First-principles data

1. Nb4Mo3Ir [Pmmm]: HSE06 elastic Debye temperature 388.0 K
2. Nb3W2 [R-3m]: PBEsol bulk modulus 233 GPa
3. NbCo2Pt [Fm-3m]: r²SCAN formation energy -0.21 eV/atom
4. Sr2RuH6 [Fm-3m], (001) biaxial strain, ε_∥ = +3%, ε_⊥ = 0: r²SCAN static dielectric constant 10.9